First-principles data

compound, space group, case, method, remark, result
tetragonal rutile SnO2, -, "substitutional tantalum impurity at the tin site, charge +1, no free-carrier scattering, 1e20 defects/cm³", HSE06 (partly with r2SCAN force constants) + T-matrix and Boltzmann transport, the same calculation in r2SCAN missed its lab check on dopants that give free carriers; the defect's scattering is probably a little low, in-plane (⊥ c) lattice thermal conductivity at 300 K 32.6 W/m·K; κL ∥ c at 300 K 48.2 W/m·K
wurtzite GaN, P63mc, "Cl on N's site, charge +2, no free-carrier scattering, 1e20 defects/cm³, averaged over directions", PBEsol (partly with r2SCAN force constants) + T-matrix and Boltzmann transport, the same calculation in r2SCAN missed its lab check on dopants that give free carriers, lattice thermal conductivity κL at 300 K in the mass-only approximation for defect scattering 213 W/m·K
c-BN, -, "substitutional antimony impurity at the boron site, charge +2, no free-carrier scattering, 1e20 defects/cm³", PBEsol (partly with r2SCAN force constants) + T-matrix and Boltzmann transport, "the same calculation in r2SCAN missed its lab check on dopants that give free carriers; from a small supercell, whose images affect the defect strongly", lattice thermal conductivity κL at 300 K in the mass-only approximation for defect scattering 334 W/m·K
diamond cubic Si, Fd-3m, "In on Si's site, charge -1, no free-carrier scattering", HSE06 (partly with r2SCAN force constants) + T-matrix and Boltzmann transport, the same calculation in r2SCAN missed its lab check on dopants that give free carriers, "lattice thermal conductivity (LTC) with 1 × 10^17 defects/cm^3 at T = 300 K 173 W/m·K; κL at 300 K with 1 × 10¹⁸ defects/cm³ 166 W/m·K; lattice thermal conductivity κl (300 K, 1e19 defects/cm³) 138 W/m·K; phonon thermal conductivity at 300 K and a defect density of 1 × 10²⁰ cm⁻³ 76.1 W/m·K; lattice thermal conductivity at 300 K for a defect concentration of 1 × 10²¹ cm⁻³ 26.2 W/m·K"
zinc-blende GaAs, F-43m, "Cl on As's site, neutral, Cl relaxed off the site", HSE06 (partly with r2SCAN force constants) + T-matrix and Boltzmann transport, "the same calculation in r2SCAN missed its lab check; rough, as an atom is too loosely held to be harmonic", "lattice thermal conductivity (LTC) with 1 × 10^17 defects/cm^3 at T = 300 K 45.8 W/m·K; κL at 300 K with 1 × 10¹⁸ defects/cm³ 43.2 W/m·K; lattice thermal conductivity κl (300 K, 1e19 defects/cm³) 31.9 W/m·K; phonon thermal conductivity at 300 K and a defect density of 1 × 10²⁰ cm⁻³ 13.3 W/m·K; lattice thermal conductivity at 300 K for a defect concentration of 1 × 10²¹ cm⁻³ 3.88 W/m·K"
baddeleyite-type HfO2, -, "hydrogen interstitial, charge -1, no free-carrier scattering, 1e20 defects/cm³, averaged over directions", r2SCAN + T-matrix and Boltzmann transport, this method missed its lab check on dopants that give free carriers; the defect's scattering is probably a little low; the host's anharmonic force constants fit less well than usual, lattice thermal conductivity at 300 K with defect scattering from force-constant changes only (defect mass neglected) 11.5 W/m·K
4H-SiC, -, "substitutional bismuth impurity at the carbon site, 4H polytype, hexagonal (h) C site, charge +1, no free-carrier scattering, 1e20 defects/cm³, averaged over directions", HSE06 (partly with r2SCAN force constants) + T-matrix and Boltzmann transport, "the same calculation in r2SCAN missed its lab check on dopants that give free carriers; the defect's scattering is probably a little low; from a small supercell, whose images affect the defect strongly", κ_lat at 300 K with the defect modeled as a pure force-constant perturbation 293 W/m·K
alpha-Al2O3, -, "substitutional gold impurity at the aluminum site, charge +2, no free-carrier scattering, averaged over directions", r2SCAN + T-matrix and Boltzmann transport, this method missed its lab check on dopants that give free carriers; the defect's scattering is probably a little low; may not be converged in the phonon mesh, "lattice thermal conductivity (LTC) with 1 × 10^17 defects/cm^3 at T = 300 K 39.5 W/m·K; κL at 300 K with 1 × 10¹⁸ defects/cm³ 39.1 W/m·K; lattice thermal conductivity κl (300 K, 1e19 defects/cm³) 36.3 W/m·K; phonon thermal conductivity at 300 K and a defect density of 1 × 10²⁰ cm⁻³ 24.9 W/m·K; lattice thermal conductivity at 300 K for a defect concentration of 1 × 10²¹ cm⁻³ 10.2 W/m·K"